First-principles data

HSE06+D3(BJ) run on Ga2Sb2Te5Se (Cm) finished: computed lowest direct bandgap = 0.947 eV, directional harmonic mean hole mass ⟨1/mh*⟩⁻¹ = 0.473 m_e
HSE06 run on Rb2CaCd2Te4 (C2/m) finished: computed lowest direct bandgap = 2.183 eV, directional harmonic mean hole mass ⟨1/mh*⟩⁻¹ = 0.546 m_e
PBEsol run on zinc blende SiGe, under +1.2% shear between [001] and [110] finished: computed lowest direct bandgap = 1.572 eV
PBEsol+D3(BJ) run on SiSbSe3 (R-3) (remark: doubtful: the gap is so narrow that the bands may be crossed or inverted) finished: computed lowest direct bandgap = 0.073 eV